Computed values

DFT-HSE06 predicts that Be₄Si₃CN₈ (C2) (-2.4% uniaxial strain along [001]) has a computed min. direct gap of 4.959 eV.
LMBJ predicts that B2NP (I-42d) (at 6 GPa) has a computed min. direct gap of 3.288 eV.
DD-r²SCANH gives Cs₂Rb₃H₅ (C2/m) a computed min. direct gap of 5.296 eV.
MGGAC predicts that CsKH₂I₄ (I422) (at 1.5 GPa) has a computed min. direct gap of 4.556 eV.